First-principles data

Within rev-vdW-DF2//r²SCAN+rVV10, the etch step (*Ge)SiBr3 + HF(g) → *GeH + SiBr3F(g) (HF breaking the last Si-Ge back bond) on Ge(111) surface with each topmost Ge atom bonded to one H atom (simulation cell of 1.25 nm²) (remark: r2SCAN+rVV10 missed its lab check on barriers) is found to have an E_act (adsorbed reactants → TS) of 1.77 eV, a ΔE_TS vs. isolated reactants of 1.56 eV and an E(TS) − E(adsorbed products) of 2.35 eV.
Within HSE06-D3(BJ)//r²SCAN+rVV10 with a ωB97M-V cluster correction, the etch step (*N)3Si(NH2) + HCl(g) → (*N)3SiCl + NH3(g) (HCl replacing NH2) on amorphous Si₃N₄ with NH₂ and NH surface densities of 4.3 and 4.3 nm⁻² (reaction site: Si, initial bonds to N: 1.72, 1.75, 1.77 and 1.77 Å, bond broken: 1.72 Å, cell area: 1.16 nm²) (remark: r2SCAN+rVV10 missed its lab check on barriers; a higher saddle may lie on the way; its edge-sharing tetrahedra may be unusually reactive; one patch of a glass that a learned potential made; one site of one small amorphous model; the saddle covers only a later part of the step; the surface is metastable, as it has a lower form) is found to have an E_act (adsorbed reactants → TS) of 1.80 eV and a ΔE_TS vs. isolated reactants of 0.52 eV.
Within r²SCAN+rVV10, the reaction O-GaEt(OH)* + H2O → O-Ga(OH)2* + C2H6 (co-reactant's ligand exchange; following O-H* + GaEt3 → O-GaEt2* + C2H6 and then O-GaEt2* + H2O → O-GaEt(OH)* + C2H6; the grafted Ga is bonded to one O and one OH of the surface) on α-cristobalite SiO2(101) with 4.9 single silanols per nm² (1.63 nm² cell) (remark: this method missed its lab check on barriers; a higher saddle may lie on the way) is found to have an E_act (adsorbed reactants → TS) of 1.87 eV, a ΔE_TS (vs. separated reactants) of 0.84 eV and an E_a,rev from an intermediate of 1.76 eV.
The etch step (*Ge)(*Si)GeF2 + HF(g) → (*Si)GeF3 + *GeH (HF breaking the Ge-Ge back bond; once the site has reacted with 1 HF) on H-terminated Si₀.₅Ge₀.₅(100)-(2×1) with one H per dimer atom (the Ge atom with initial neighbours F 1.75 Å, F 1.77 Å, Si 2.39 Å, Ge 2.43 Å, cleaving its 2.43 Å bond, 1.22 nm² slab cell) was studied in rev-vdW-DF2//r²SCAN+rVV10 (remark: r2SCAN+rVV10 missed its lab check on barriers; one random arrangement of the alloy), where its E_act (adsorbed reactants → TS) equals 1.88 eV, its ΔE_TS vs. isolated reactants equals 1.45 eV and its E_a (reverse) equals 1.38 eV.
Within rev-vdW-DF2//r²SCAN+rVV10, the reaction Si-H* + AlEt3 → Si-Et* + AlHEt2 (ligand's swap with surface hydrogen) on Si(100)-2×1 fully terminated by H–Si–Si–H dimers (in-plane supercell area of 1.18 nm²) (remark: not checked against measurements) is found to have an E_act (adsorbed reactants → TS) of 0.88 eV, a ΔE_TS (vs. separated reactants) of 0.18 eV, an E(TS) − E(adsorbed products) of 0.86 eV and an overall barrier height including desorption, max(E_j − E_i) over all states i and later states j of 0.88 eV.
The reaction Ga(C2H5)3(g) → Ga(C2H5)2* + C2H5* (dissociative adsorption; Ga(C2H5)2 goes to the As atom and C2H5 to the In atom) at two bonded surface atoms (bare In and bare As) on InAs(110) surface without adsorbates (A = 1.57 nm² per surface cell) was studied in RPBE//r²SCAN+rVV10 (remark: r2SCAN+rVV10 missed its lab check on barriers; a higher saddle may lie on the way; a lower path may exist), where its barrier height referenced to the adsorbed state equals 0.50 eV, its energy of the transition state above the separated reactants equals 0.66 eV, its energy barrier of the reverse step equals 0.54 eV and its energetic span δE, max(E_j − E_i) with state j after state i equals 0.66 eV.
The reaction O-H* + Ti(C5Me5)(OMe)3 → O-Ti(C5Me5)(OMe)2* + MeOH (first ligand exchange) on hydroxylated α-Al₂O₃(0001) with 15.3 bridging OH per nm² (in-plane supercell area of 1.37 nm²) was studied in HSE06-D3(BJ)//r²SCAN+rVV10 (remark: r2SCAN+rVV10 missed its lab check on barriers), where its E_act (adsorbed reactants → TS) equals 1.30 eV, its ΔE_TS (vs. separated reactants) equals 0.10 eV and its overall barrier height including desorption, max(E_j − E_i) over all states i and later states j equals 1.30 eV.
Within rev-vdW-DF2//r²SCAN+rVV10, the reaction N2H4(g) → NH2* + NH2* (dissociative adsorption; NH2 goes to the N atom and NH2 to the In atom) at two bonded surface atoms (bare In and bare N) on clean InN(11-20) (1.40 nm² cell) (remark: r2SCAN+rVV10 missed its lab check on barriers; a higher saddle may lie on the way) is found to have a barrier height referenced to the adsorbed state of 3.02 eV, an energy of the transition state above the separated reactants of 1.17 eV and an energy barrier of the reverse step of 2.67 eV.